Simulation summary

crystal, symmetry, system, theory, remark, result
Bi2La4AsN2(0 1 0) slab, C2/m, 4.2 Å thick, r2SCAN meta-GGA, -, density of states within about 0.2 eV of the Fermi energy 0.792 states/eV per atom
Cu3Si (copper silicide), P63/mmc, "(0001) face, 6.1 Å thick", DFT-LDA, doubtful, density of states within about 0.2 eV of the Fermi energy 0.345 states/eV per atom
MgNi2P2 (magnesium nickel phosphide), I4/mmm, "(1 0 0) face, 9.6 Å thick", HSE06 hybrid DFT, doubtful, density of states within about 0.2 eV of the Fermi energy 0.326 states/eV per atom
ScIrO4 (scandium iridium oxide), P21/c, "(0 0 1) face, 10.5 Å thick", r2SCAN meta-GGA, -, density of states within about 0.2 eV of the Fermi energy 0.574 states/eV per atom
intermetallic MoNi2, I4/mmm, -, vdW-DF3-opt1, -, density of states within about 0.2 eV of the Fermi energy 0.997 states/eV per atom; Fermi-surface average of vF 3.305 10⁵ m/s
intermetallic MgTiCuIn(1 1 0) slab, P4mm, 6.4 Å thick, HSE06 hybrid DFT, -, density of states within about 0.2 eV of the Fermi energy 0.617 states/eV per atom
CsCl-type TmCd, Pm-3m, -, r2SCAN meta-GGA, -, density of states within about 0.2 eV of the Fermi energy 3.915 states/eV per atom; Fermi-surface average of vF 1.075 10⁵ m/s; spin polarization ratio near the Fermi energy -86.49 %; maximum local spin moment 1.500 μB
intermetallic Zr2MnCu(1 1 0) slab, P4/mmm, 4.5 Å thick, TASK, -, density of states within about 0.2 eV of the Fermi energy 0.727 states/eV per atom; spin polarization ratio near the Fermi energy -27.24 %; maximum local spin moment 3.569 μB
intermetallic Sr3ZnIn, Cmcm, -, r2SCAN+D3(BJ)-ATM+SOC, -, density of states within about 0.2 eV of the Fermi energy 0.622 states/eV per atom
intermetallic CrPd2Au6(0 1 0) slab, C2/m, 6.0 Å thick, HSE06 hybrid DFT, not the ground state, density of states within about 0.2 eV of the Fermi energy 0.253 states/eV per atom; maximum local spin moment 4.220 μB
intermetallic Ir8Pd(0 0 1) slab, I4/mmm, 3.8 Å thick, DFT (PBEsol), -, density of states within about 0.2 eV of the Fermi energy 1.850 states/eV per atom
MgY6Ru5, Immm, "(001) surface, 21.6 Å film", DFT (PBEsol), -, density of states within about 0.2 eV of the Fermi energy 0.734 states/eV per atom
intermetallic Pd5Au4Ag2(1 0 0) slab, P-1, 14.3 Å thick, DFT (PBEsol), -, density of states within about 0.2 eV of the Fermi energy 0.576 states/eV per atom
La5RuSe4 (lanthanum ruthenium selenide), I4/m, "(1 1 0) face, 13.4 Å thick", r2SCAN meta-GGA, -, density of states within about 0.2 eV of the Fermi energy 0.570 states/eV per atom
intermetallic LaYBi(0 0 1) slab, I4/mmm, 8.9 Å thick, DFT (PBEsol), -, density of states within about 0.2 eV of the Fermi energy 0.992 states/eV per atom
TiSi (titanium silicide), Cmmm, "(1 0 0) face, 5.4 Å thick", r2SCAN meta-GGA, -, density of states within about 0.2 eV of the Fermi energy 0.762 states/eV per atom
Pd2Te3, R-3m, "(11-20) surface, 8.1 Å film", r2SCAN+rVV10, -, density of states within about 0.2 eV of the Fermi energy 0.465 states/eV per atom
intermetallic WCr5, C2/m, -, r2SCAN+rVV10, -, density of states within about 0.2 eV of the Fermi energy 0.589 states/eV per atom
Sc2Ni6Si, -, "(0001) film, about 11 Å thick (on the ordered crystal's own axes)", HISS, -, density of states within about 0.2 eV of the Fermi energy 0.200 states/eV per atom
HfSbS4, C2/m, -, rVV10, -, density of states within about 0.2 eV of the Fermi energy 0.333 states/eV per atom; polycrystalline shear modulus in the Voigt-Reuss-Hill approximation 20.81 GPa; Hill-averaged Young's modulus 52.34 GPa; νH 0.258
Rh6Al2B, Fm-3m, "(111) surface, 18.0 Å film", HSE06 hybrid DFT, -, density of states within about 0.2 eV of the Fermi energy 0.464 states/eV per atom
TaHf2C2N(11-20) slab, P3m1, 6.4 Å thick, r2SCAN meta-GGA, -, density of states within about 0.2 eV of the Fermi energy 0.407 states/eV per atom
intermetallic Ti2NbRu6Al3(10-10) slab, P-3m1, 11.1 Å thick, DFT (PBEsol), -, density of states within about 0.2 eV of the Fermi energy 0.481 states/eV per atom
CaPd2In7, I4/mmm, -, r2SCAN+SOC, -, density of states within about 0.2 eV of the Fermi energy 0.339 states/eV per atom